orthorhombic Pd2GeSi (1 0 0) (Pmn21) (5.2 Å film) was studied in PET-OMAD-S (machine-learned potential), where its surface energy σ equals 1.4 J/m2.
Within DFT (r2SCAN), orthorhombic Co3Pd (1 0 0) (Imm2) (6.4 Å film) (remark: doubtful: it includes the strain energy of another functional's geometry) is found to have a surface energy σ of 2.0 J/m2.